DFT results

When RhIn2 (P4/mmm) is calculated with HSE06 (remark: doubtful: it includes the strain energy of another functional's geometry), the E − E(I4/mcm) is -2.24 meV/atom.